DFT results

crystal	space group	functional	near-Fermi-level density of states (DOS, window half-width ≈ 0.4 eV) [states/eV per atom]
orthorhombic Cu$_2$GeS$_3$	Imm2, #44	r2SCAN+D3(BJ)	0.098